We ran HSE06 on r2SCAN geometries on an O atom (bonded to 1 In, 1 Ga and 2 Zn; 2.88 Å from the defect) at an O vacancy holding one H (charge +1; as H on metal; the missing O was bonded to 1 Ga and 2 Zn; nearest metals Ga at 1.5 Å, Zn at 2.0 Å, Zn at 2.6 Å, Ga at 2.9 Å and Ga at 2.9 Å) in melt-quenched amorphous InGaZnO4 (quench rate 3 K/ps) (remark: such values missed their lab check; a learned potential made the glass; includes a lasting rearrangement of the glass) and found that its ¹⁷O quadrupole coupling constant (C_Q) is -1.59 MHz.